First-principles data

## BaZn₂AlSi (space group Fmm2, No. 42)
HSE06 results
theoretical VBM–CBM gap: 0.00 eV

## ordered Ta₀.₅Nb₂.₅Co (space group I4/mmm, No. 139)
HSE06 results
theoretical VBM–CBM gap: 0.00 eV